DFT results

α-cristobalite SiO2(101) with 4.9 single Si-OH groups per nm², etch step (*NH)2(*O)SiF + HF(g) + HF(g) → (*NH)(*O)SiF2···*NH2 + HF(g) (HF adding across the Si-N back bond, with a second HF as the proton's relay; NH in place of two of the site's O neighbours), cell area 1.63 nm² by r2SCAN+rVV10 => zero-point-energy correction to the reactant co-adsorption energy before reaction 0.11 eV, ZPVE correction to ΔE_rxn (separated products relative to separated reactants) 0.18 eV